Q: What does r²SCAN give for interstitial H near the interface of SiO2 with GaN of either polarity (z = 4.8 Å into the GaN from interface 2, GaN N face (000-1) against SiO2, coordination 1 N (q = +1) and 3 Ga (q = -1)) (remark: one site in one model; shallow levels aren't counted)?
A: The equilibrium trap charge state with the Fermi level at E_v of GaN is 1 e and the stable charge state at the CBM of GaN is -1 e.

Task: estimate the r²SCAN result for an N dangling bond (backed by three Ga) with added F near the interface of Al2O3 on GaN(0001) (1.3 Å inside GaN from interface 2, Al2O3/GaN on the (000-1) N face) (remark: one site in one model; shallow levels aren't counted; a lower structure may be missing; the passivant doesn't stay bonded at the defect; the defect moves or rebonds away from this site).
Answer: equilibrium trap charge state with the Fermi level at E_v of GaN 0.00 e and stable charge state at the CBM of GaN -2 e

Q: What does HISS give for a Ga dangling bond (backed by three N) with Si in place of the Ga near the interface of Si3N4 on the polar faces of GaN (0.6 Å inside GaN from interface 1, Si3N4/GaN on the (0001) Ga face) (remark: one site in one model; shallow levels aren't counted; the defect moves or rebonds away from this site; a nearby site is lower; its depth differs with its charge)?
A: The equilibrium trap charge state with the Fermi level at E_v of GaN is 2 e and the stable charge state at the CBM of GaN is 0.00 e.

Q: What does TASK give for interstitial H near the pseudomorphic Al0.25Ga0.75N/GaN(0001) interface (2.7 Å into the GaN from interface 1, the Ga face, (0001), of GaN against Al0.25Ga0.75N, bonded to 1 Ga + 1 N at charge +1, bonded to 3 Ga at charge -1) (remark: one site in one model; shallow levels aren't counted)?
A: The equilibrium trap charge state with the Fermi level at E_v of GaN is 1 e and the stable charge state at the CBM of GaN is -1 e.